DFT results

Task: estimate the r2SCAN shifted to the HSE06 gap result for NaSrB₅O₉ (P2₁/c).
Answer: onset of direct absorption at 1 per μm 7.49 eV, calculated onset above band gap 0.42 eV, onset of direct absorption at 10 per μm 8.55 eV, direct absorption at 589 nm 0.00 per μm and efficiency of an ideal solar cell 0.5 μm thick by direct absorption 0.0 %